alpha-cristobalite GeO2, (100) slab, GeO-terminated, with O beneath by DFT-r2SCAN => energy of occupied surface states above the valence band maximum 0.53 eV, direction-averaged surface stress (tensile positive) -2.2 N/m
Br6K2Sn (space group P4/mnc), (100) slab, terminated by half a layer of Br, with half a layer of Br and K2SnBr2 beneath by r2SCAN+rVV10 => energy of occupied surface states above the valence band maximum 0.25 eV, direction-averaged surface stress (tensile positive) 0.0 N/m
E-type Gd2O7Si2 (space group Pnma), (210) slab, O-terminated, with O beneath by DFT-r2SCAN => energy of occupied surface states above the valence band maximum 0.62 eV, empty surface state depth below EC 0.51 eV, direction-averaged surface stress (tensile positive) 0.2 N/m
CrCuO2 (space group P6_3/mmc), (10-11) slab, terminated by half a layer of Cr, with O beneath by r2SCAN+U => energy of occupied surface states above the valence band maximum 0.21 eV, empty surface state depth below EC 0.99 eV, direction-averaged surface stress (tensile positive) 0.1 N/m
F4KSm (space group Pnma), (001) slab, K-terminated, with F beneath by DFT-r2SCAN => energy of occupied surface states above the valence band maximum 0.25 eV, direction-averaged surface stress (tensile positive) 0.1 N/m
InO4Ta (space group Pnc2), (010) slab, O-terminated, with O beneath by DFT-r2SCAN => energy of occupied surface states above the valence band maximum 0.68 eV, empty surface state depth below EC 0.76 eV, direction-averaged surface stress (tensile positive) 1.4 N/m
spurrite (CCa5O11Si2), (010) slab, terminated by half a layer of Ca4O2, with CaO2, CaO4, O2C, SiO, Ca2Si2O2, SiO, O2C, CaO4, CaO2, Ca4O2 and CaO2 beneath by DFT-r2SCAN => energy of occupied surface states above the valence band maximum 0.15 eV, empty surface state depth below EC 1.05 eV, direction-averaged surface stress (tensile positive) 0.3 N/m
CoP3Si3 (space group P2_1), (102) slab, Si-terminated, with P beneath by DFT-r2SCAN => energy of occupied surface states above the valence band maximum 0.56 eV, empty surface state depth below EC 0.48 eV, direction-averaged surface stress (tensile positive) 0.2 N/m
O6ScY3 (space group R-3), (21-34) slab, YO-terminated, with YO and O beneath by DFT-r2SCAN => energy of occupied surface states above the valence band maximum 0.81 eV, empty surface state depth below EC 1.27 eV, direction-averaged surface stress (tensile positive) 0.1 N/m
Fe2O5Rb4 (space group C2/c), (11-1) slab, RbO-terminated, with Rb beneath by r2SCAN+U => energy of occupied surface states above the valence band maximum 0.26 eV, direction-averaged surface stress (tensile positive) 0.4 N/m
MgN2Zn2 (space group P-3m1), (0001) slab, Zn-terminated, with N beneath by DFT-r2SCAN => energy of occupied surface states above the valence band maximum 0.11 eV, direction-averaged surface stress (tensile positive) 2.3 N/m
S5SnSr2 (space group P2_12_12), (041) slab, terminated by S (out of SnS5), with Sr4S3, 2 S, SnS4 (out of SnS5) and Sn beneath by DFT-r2SCAN => energy of occupied surface states above the valence band maximum 0.96 eV, direction-averaged surface stress (tensile positive) 0.6 N/m
dittmarite-type KNiPO4·H2O, (010) slab, K-terminated, with O beneath by r2SCAN+U => energy of occupied surface states above the valence band maximum 0.19 eV, direction-averaged surface stress (tensile positive) 0.5 N/m
HfO12S3Zn (space group R3c), (11-20) slab, terminated by 4 O, with S and S beneath by DFT-r2SCAN => energy of occupied surface states above the valence band maximum 1.86 eV, direction-averaged surface stress (tensile positive) 0.7 N/m
Al2Cs2O10Si3 (space group Fdd2), (010) slab, AlO-terminated, with O beneath by DFT-r2SCAN => energy of occupied surface states above the valence band maximum 1.42 eV, direction-averaged surface stress (tensile positive) 0.4 N/m
Ca2BN2H (space group Pnma), (210) surface, ending in N over H by DFT-r2SCAN => energy of occupied surface states above the valence band maximum 0.16 eV, direction-averaged surface stress (tensile positive) 0.2 N/m
BiCaO5V (space group Pbca), (010) slab, O-terminated, with Ca beneath by DFT-r2SCAN => energy of occupied surface states above the valence band maximum 0.29 eV, empty surface state depth below EC 0.13 eV, direction-averaged surface stress (tensile positive) -1.9 N/m
H3O9P3Sc2 (space group P6_3/m), (10-10) slab, H-terminated, with P beneath by DFT-r2SCAN => energy of occupied surface states above the valence band maximum 0.27 eV, empty surface state depth below EC 0.95 eV, direction-averaged surface stress (tensile positive) 0.0 N/m
Cu2O4Sr (space group I4_1/a), (110) slab, terminated by half a layer of Sr, with O beneath by DFT-r2SCAN => energy of occupied surface states above the valence band maximum 0.41 eV, empty surface state depth below EC 0.30 eV, direction-averaged surface stress (tensile positive) 1.2 N/m
B2O4Sr (space group Pbcn), (010) slab, terminated by 2 O, with 2 B beneath by DFT-r2SCAN => energy of occupied surface states above the valence band maximum 0.55 eV, direction-averaged surface stress (tensile positive) 0.6 N/m
KNb3O8 (space group Cmcm), (100) slab, KNb3O8-terminated, with KNb3O8 beneath by DFT-r2SCAN => energy of occupied surface states above the valence band maximum 0.32 eV, direction-averaged surface stress (tensile positive) 0.2 N/m
KSmP4O12 (space group C2/c), (010) surface, ending in 2 O over 2 O by DFT-r2SCAN (remark: 4f levels left out) => energy of occupied surface states above the valence band maximum 0.23 eV, empty surface state depth below EC 0.32 eV, direction-averaged surface stress (tensile positive) 0.8 N/m
N12P6SeZn4 (space group I-43m), (100) slab, terminated by half a layer of P, with 2 Zn beneath by DFT-r2SCAN => energy of occupied surface states above the valence band maximum 1.16 eV, empty surface state depth below EC 2.34 eV, direction-averaged surface stress (tensile positive) 2.9 N/m
C8H40N4O16P4 (space group P2_1/c), (010) slab, H-terminated, with H, CH (out of CH3), O (out of PO), H (out of H2N), O, HN (out of H2N), P (out of PO), 2 H (out of CH3), CHO and O beneath by r2SCAN+rVV10 => energy of occupied surface states above the valence band maximum 0.16 eV, direction-averaged surface stress (tensile positive) 0.1 N/m
BaPdWO6 (space group P312), (11-22) surface, ending in O over 2 O by DFT-r2SCAN => energy of occupied surface states above the valence band maximum 0.19 eV, empty surface state depth below EC 1.16 eV, direction-averaged surface stress (tensile positive) 0.3 N/m
MnO8Se2Sr (space group R-3), (2-1-112) slab, terminated by 2 O (out of MnO8Se2Sr), with SrMnSe2O6 (out of MnO8Se2Sr) and MnO8Se2Sr beneath by r2SCAN+U => energy of occupied surface states above the valence band maximum 0.30 eV, direction-averaged surface stress (tensile positive) 0.6 N/m
H8KN3 (space group C222_1), (100) slab, terminated by 2 H, with 2 H, N, 2 H, 2 N, 2 H and 2 K beneath by r2SCAN+rVV10 => energy of occupied surface states above the valence band maximum 0.46 eV, direction-averaged surface stress (tensile positive) 0.3 N/m
InGeSbO6 (space group P42nm), (110) surface, ending in 2 O over O by DFT-r2SCAN => energy of occupied surface states above the valence band maximum 0.63 eV, direction-averaged surface stress (tensile positive) 0.5 N/m
La2OSe2 (space group Pnma), (101) slab, terminated by Se (out of LaSe), with La (out of LaSe) and Se beneath by r2SCAN+rVV10 => energy of occupied surface states above the valence band maximum 0.21 eV, direction-averaged surface stress (tensile positive) -0.1 N/m
MgO4S (space group Pnma), (021) slab, terminated by 0.5 O (out of MgSO2), with half a layer of O, half a layer of O, MgSO1.5 (out of MgSO2) and O beneath by DFT-r2SCAN => energy of occupied surface states above the valence band maximum 0.33 eV, empty surface state depth below EC 0.31 eV, direction-averaged surface stress (tensile positive) 1.5 N/m
orthorhombic O4SiSr2, (010) slab, O-terminated, with Sr2SiO2 beneath by DFT-r2SCAN => energy of occupied surface states above the valence band maximum 0.17 eV, empty surface state depth below EC 1.08 eV, direction-averaged surface stress (tensile positive) -0.3 N/m
InS6Tb3 (space group Pnnm), (010) slab, Tb-terminated, with S and S beneath by DFT-r2SCAN (remark: 4f levels left out) => energy of occupied surface states above the valence band maximum 0.68 eV, direction-averaged surface stress (tensile positive) 0.4 N/m